Simulation summary

CrTi2F9 (C2) was studied in r2SCAN+U+rVV10, where its energy of formation equals -3.44 eV/atom. Within r2SCAN+U, Al3VO6 (R3) is found to have an energy of formation of -3.15 eV/atom. Within r²SCAN, BaMnCuP2 (I-4m2) is found to have an energy of formation of -0.85 eV/atom. Experimentally, BaTiO3 (P4mm) has a formation enthalpy of -1659.8 kJ/mol (298 K). Within r²SCAN, BaTiO3 (barium titanate) (P6_3mc) is found to have an energy of formation of -3.40 eV/atom. Within r2SCAN+rVV10, Cs2TlTaS4 (P2_12_12) is found to have an energy of formation of -1.27 eV/atom. Within HSE06, Li3TaO4 (lithium orthotantalate) (P2/c) is found to have an energy of formation of -2.58 eV/atom. TaOs6Ir3 (P2_1/m) was studied in PBE, where its energy of formation equals -0.23 eV/atom. Within r2SCAN+U, Na4Ni5O10 (C2/m) is found to have an energy of formation of -1.26 eV/atom.